[PBEsol] Ta₈CN₇ (Pm): DOS near EF (about ±0.4 eV) = 0.289 states/eV per atom
[PBEsol] Ta₃CN₂ (Pmm2): DOS near EF (about ±0.4 eV) = 0.233 states/eV per atom
[r2SCAN] MgCo6P4 (P-6m2), on the lattice of MgRh6P4: DOS near EF (about ±0.4 eV) = 0.599 states/eV per atom, spin polarization near the Fermi level = -4.57 %, highest spin magnetic moment among all atomic sites = 0.936 μ_B
[PBEsol] zirconium hafnium silicide (ZrHf₃Si₄) (Pm): DOS near EF (about ±0.4 eV) = 0.276 states/eV per atom, relative energy vs. the Cmc21 ordering with 40% heteroatomic pairs = 0.092 meV atom⁻¹
[PBEsol] ruthenium platinum nickel germanide (Ru₂PtNiGe₄) (Pm), uniaxial strain ε = -2% along [100]: DOS near EF (about ±0.4 eV) = 0.450 states/eV per atom, ΔE vs. the undeformed cell = 2.910 meV atom⁻¹, uniaxial stress (tension positive) = -3.376 GPa
[r2SCAN] Fe-Zn compound FeZn₁₃ (C2/m): DOS near EF (about ±0.4 eV) = 0.277 states/eV per atom
[PBEsol] Hf-Zr-Ti-Cr compound HfZrTi₂Cr₈ (P3m1), with the lattice vectors of HfZrTi₂W₈ (remark: doubtful): DOS near EF (about ±0.4 eV) = 1.268 states/eV per atom, spin polarization near the Fermi level = 1.62 %, highest spin magnetic moment among all atomic sites = 1.811 μ_B
[PBEsol] Ti₆CN₅ (P2/m), (001) in-plane biaxial strain of +2.4%: DOS near EF (about ±0.4 eV) = 0.392 states/eV per atom, ΔE vs. the undeformed cell = 19.06 meV atom⁻¹, average in-plane stress (tensile positive) = 13.15 GPa
[r2SCAN] Li7Sn2 (Cmmm), +1.5% uniaxial strain along [010], other dimensions held: DOS near EF (about ±0.4 eV) = 0.144 states/eV per atom
[PBEsol] ruthenium iridium nickel silicide (Ru₂IrNiSi₈) (P2/m), (001) in-plane biaxial strain of +0.5%: DOS near EF (about ±0.4 eV) = 0.424 states/eV per atom, ΔE vs. the undeformed cell = 0.241 meV atom⁻¹, average in-plane stress (tensile positive) = 0.695 GPa
[MS2] orthorhombic CuSe, uniaxial strain ε = +0.75% along [001]: DOS near EF (about ±0.4 eV) = 0.355 states/eV per atom
[PBEsol] V₆AlSiC₄ (P6̄m2): DOS near EF (about ±0.4 eV) = 0.577 states/eV per atom
[r2SCAN] zirconium tantalum niobium nitride (ZrTa₃Nb₄N₈) (P3m1), P = 6 GPa: DOS near EF (about ±0.4 eV) = 0.213 states/eV per atom
[PBEsol] B13C2 (R-3m): DOS near EF (about ±0.4 eV) = 0.205 states/eV per atom
[optB88-vdW] Ta2Si4C3Ge3 (P3m1): DOS near EF (about ±0.4 eV) = 0.371 states/eV per atom
[PBEsol] tantalum nitride (Ta₅N₆) (P6₃/mcm), (0001) in-plane biaxial strain of -1%: DOS near EF (about ±0.4 eV) = 0.270 states/eV per atom, ΔE vs. the undeformed cell = 4.472 meV atom⁻¹, average in-plane stress (tensile positive) = -6.580 GPa
[LDA] BiScPI (P3m1): DOS near EF (about ±0.4 eV) = 0.572 states/eV per atom
[rev-vdW-DF2] Zr2Mo2Se3Te5 (P3m1): DOS near EF (about ±0.4 eV) = 0.455 states/eV per atom
[r2SCAN] manganese zinc mercury antimonide (Mn₂ZnHgSb₄) (P3̄m1) (remark: not the ground state): DOS near EF (about ±0.4 eV) = 0.461 states/eV per atom, spin polarization near the Fermi level = -23.32 %, highest spin magnetic moment among all atomic sites = 3.372 μ_B
[PBE] Hf-Mn-Co compound Hf₂MnCo (P4/mmm), ordered, space group P4/mmm, 33% unlike pairs: DOS near EF (about ±0.4 eV) = 0.669 states/eV per atom
[r2SCAN] TaNb₅As₃P₃ (Cm), +1.2% [010]/[001] shear strain: DOS near EF (about ±0.4 eV) = 0.241 states/eV per atom, ΔE vs. the undeformed cell = 1.341 meV atom⁻¹, τ = 2.148 GPa
[PW91] chromium niobium nitride (CrNbN₂) (P6̄m2), non-spin-polarized: DOS near EF (about ±0.4 eV) = 0.637 states/eV per atom
[PBEsol] hafnium tungsten molybdenum oxide (Hf₂WMoO₈) (Cmmm): DOS near EF (about ±0.4 eV) = 0.410 states/eV per atom, spin polarization near the Fermi level = -11.51 %, highest spin magnetic moment among all atomic sites = 1.852 μ_B
[PBE] titanium carbide (Ti₈C₅) (R3̄m), (0001) in-plane biaxial strain of +1.5%: DOS near EF (about ±0.4 eV) = 0.498 states/eV per atom